First-principles data

Calculations on BeNi2Si2 (I4/mmm) with r2SCAN meta-GGA yield a ρ_calc of 5.58 g/cm³, an energy relative to competing phases of 245 meV per atom, an E_coh of 4.71 eV atom⁻¹ and a DOS(EF) of 0.21 per eV per atom.

With DFT (PBE), we obtain for titanium disulfide (TiS2) (Pbcn) a ρ_calc of 3.21 g/cm³, an energy relative to competing phases of 105 meV per atom and an E_coh of 5.00 eV atom⁻¹. When TiS2 (P-3m1) is measured, the density is 3.28 g/cm³ and the cohesive energy is 4.94 eV per atom (heats of formation).

Calculations on CsFe2O4 (I-4) with r2SCAN meta-GGA yield a ρ_calc of 3.84 g/cm³, an energy relative to competing phases of 70 meV per atom, an E_coh of 4.64 eV atom⁻¹ and a DOS(EF) of 0.05 per eV per atom.

With optB86b-vdW, we obtain for Ti3YGe (I4/mmm) a ρ_calc of 5.29 g/cm³.

Calculations on HBr3 (P-1) with r2SCAN+rVV10 yield a ρ_calc of 3.77 g/cm³ and an E_coh of 1.81 eV atom⁻¹.

Calculations on CaSr2F6 (P-3m1) with r2SCAN meta-GGA yield a ρ_calc of 3.98 g/cm³, an energy relative to competing phases of 12 meV per atom and an E_coh of 5.45 eV atom⁻¹.

With r2SCAN+rVV10, we obtain for Ni2KP2 (C2/m) (no spin) a ρ_calc of 3.92 g/cm³, an E_coh of 4.15 eV atom⁻¹ and a DOS(EF) of 0.278 per eV per atom.

Calculations on SnSrN2 (R-3m) with r2SCAN+rVV10 yield a ρ_calc of 6.80 g/cm³ and an E_coh of 4.26 eV atom⁻¹.

With r2SCAN+rVV10, we obtain for LuRbTe2 (P-3m1) a ρ_calc of 5.98 g/cm³, an energy relative to competing phases of 20 meV per atom and an E_coh of 4.15 eV atom⁻¹.

With r2SCAN meta-GGA, we obtain for InPdLi2 (F-43m) a ρ_calc of 6.08 g/cm³, an energy relative to competing phases of -54 meV per atom, an E_coh of 2.93 eV atom⁻¹ and a DOS(EF) of 0.35 per eV per atom.

Calculations on UNiSi (Pnma) with r2SCAN meta-GGA yield a ρ_calc of 11.44 g/cm³, an energy relative to competing phases of 52 meV per atom and a DOS(EF) of 0.76 per eV per atom.

Calculations on Na2LiTaO4 (C2/c) with DFT (PBE) yield a ρ_calc of 5.43 g/cm³, an energy relative to competing phases of 1 meV per atom and an E_coh of 5.41 eV atom⁻¹.

With r2SCAN meta-GGA, we obtain for Zn4LuLa (F-43m) a ρ_calc of 8.24 g/cm³, an energy relative to competing phases of 79 meV per atom, an E_coh of 2.69 eV atom⁻¹ and a DOS(EF) of 0.51 per eV per atom.

Calculations on α-KNO3 (Pnma) with DFT (PBE) yield a ρ_calc of 1.97 g/cm³. In the lab, it shows a density of 2.08 g/cm³.

Calculations on AuNa3Te (P4/nmm) with r2SCAN meta-GGA yield a ρ_calc of 4.68 g/cm³, an energy relative to competing phases of 63 meV per atom, an E_coh of 2.54 eV atom⁻¹ and a DOS(EF) of 0.00 per eV per atom.

With r2SCAN+rVV10, we obtain for Fe3Te (P4/nmm) a ρ_calc of 6.83 g/cm³, an energy relative to competing phases of 90 meV per atom, an E_coh of 4.28 eV atom⁻¹ and a DOS(EF) of 0.82 per eV per atom.